* Zr3Co6Si5 (No. 59): DFT-r2SCAN enthalpy of formation -0.69 eV atom⁻¹
* La2InSe (No. 63): r²SCAN+rVV10 enthalpy of formation -1.43 eV atom⁻¹
* BaMnNpO5 (No. 15): r²SCAN+U enthalpy of formation -3.00 eV atom⁻¹
* La4Co2Cd3 (No. 10): DFT-r2SCAN enthalpy of formation -0.23 eV atom⁻¹
* ZrPd3In2 (No. 164): DFT-r2SCAN enthalpy of formation -0.68 eV atom⁻¹
* ordered BaBr1.5Cl0.5 (No. 224): r²SCAN+rVV10 enthalpy of formation -2.64 eV atom⁻¹
* ZrNbCo (No. 69): DFT-r2SCAN enthalpy of formation -0.11 eV atom⁻¹
* CaSnI4 (No. 10): r²SCAN+rVV10 enthalpy of formation -1.19 eV atom⁻¹
* RhCuZnIn (F-43m): DFT-r2SCAN enthalpy of formation -0.23 eV atom⁻¹
* Ca2Au12Zn5 (No. 166): DFT-r2SCAN enthalpy of formation -0.36 eV atom⁻¹
* ordered SrAu3In0.5Ga0.5 (No. 12): DFT-r2SCAN enthalpy of formation -0.52 eV atom⁻¹
* ZrNi2Ga2 (No. 129): DFT-r2SCAN enthalpy of formation -0.49 eV atom⁻¹
* NaLi3Rh2O6 (C2/m): DFT-r2SCAN enthalpy of formation -1.53 eV atom⁻¹
* Ba2Au3Sn4Bi (No. 115): DFT-r2SCAN enthalpy of formation -0.55 eV atom⁻¹
* K4BiNp3O12 (No. 12): DFT-r2SCAN enthalpy of formation -2.66 eV atom⁻¹
* Ba12Cl5F19 (No. 189): DFT-r2SCAN enthalpy of formation -3.95 eV atom⁻¹
* Ca5Pd2Ag (No. 140): DFT-r2SCAN enthalpy of formation -0.49 eV atom⁻¹
* CaPa2F11 (Ibam): DFT-r2SCAN enthalpy of formation -4.12 eV atom⁻¹
* Cu4Au5Zn (No. 123): DFT-r2SCAN enthalpy of formation -0.09 eV atom⁻¹
* CoFePaO6 (No. 102): r²SCAN+U enthalpy of formation -2.18 eV atom⁻¹
* BaSn2Te4 (I422): r²SCAN+rVV10 enthalpy of formation -0.70 eV atom⁻¹
* Fe3Ir3Ga2 (No. 47): DFT-r2SCAN enthalpy of formation -0.28 eV atom⁻¹
* Y2Ga3Ge2 (C2/m): DFT-r2SCAN enthalpy of formation -0.58 eV atom⁻¹
* CdSb4Se7 (No. 164): r²SCAN+rVV10 enthalpy of formation -0.34 eV atom⁻¹
* Cs3PmTm2S6 (No. 12): r²SCAN+rVV10 enthalpy of formation -2.16 eV atom⁻¹
* YNi2Ge (No. 62): DFT-r2SCAN enthalpy of formation -0.62 eV atom⁻¹
* Mg2PdZn6 (No. 12): DFT-r2SCAN enthalpy of formation -0.22 eV atom⁻¹
* Ti5Mo (No. 2): DFT-r2SCAN enthalpy of formation -0.01 eV atom⁻¹
* CsAgH2 (No. 122): DFT-r2SCAN enthalpy of formation -0.13 eV atom⁻¹
* TiP4O12 (Pbcn): DFT-r2SCAN enthalpy of formation -2.44 eV atom⁻¹
* RaCu2S2 (I4/mmm): DFT-r2SCAN enthalpy of formation -1.05 eV atom⁻¹
* HfTi2Si2 (P4/mbm): DFT-r2SCAN enthalpy of formation -0.78 eV atom⁻¹